Calculated properties

| Compound | Theory | Remark | Result |
|---|---|---|---|
| Li-rich antiphase boundary on (1 0 0) with displacement vector 1/2[1 -1 0] in L12 Al3Li | DFT-r2SCAN | not checked against measurements | antiphase boundary energy (at the chemical potential of elemental Al) 0.145 J/m² |
| the Al-rich antiphase boundary on (1 1 1) with displacement vector 1/2[1 -1 1] in CsCl-type NiAl | DFT-PBEsol | not checked against measurements | antiphase boundary energy (at the chemical potential of elemental Al) 0.336 J/m² |
| the a fault with a vector of about [0.61 -0.59 0.55], which began as the antiphase boundary on (2 3 1) with displacement vector 1/2[1 -1 1] in CsCl-type RuAl | RPBE | not checked against measurements; it slid to another displacement vector as it relaxed | antiphase boundary energy 0.789 J/m² |
| the antiphase boundary on (1 1 0) with displacement vector 1/2[1 -1 1] in CsCl-type ScAl | DFT-PBEsol | not checked against measurements | antiphase boundary energy 0.408 J/m² |
| antiphase boundary on (1 1 1) with displacement vector 1/2[1 -1 0] in L12 Al3Lu | RPBE | not checked against measurements | antiphase boundary energy 0.519 J/m² |
| Sc-rich antiphase boundary on (1 0 0) with displacement vector 1/2[1 -1 0] in L12 Al3Sc | DFT-r2SCAN | not checked against measurements | antiphase boundary energy (at the chemical potential of elemental Al) 1.065 J/m² |
| the Os-rich antiphase boundary on (2 1 0) with displacement vector 1/2[1 -1 1] in CsCl-type OsAl | DFT-r2SCAN | not checked against measurements | antiphase boundary energy (at the chemical potential of elemental Al) 1.145 J/m² |
| the antiphase boundary on (0 1 1) with displacement vector 1/2[1 0 0] in fluorite PtAl2 | DFT-r2SCAN | not checked against measurements | antiphase boundary energy 0.459 J/m² |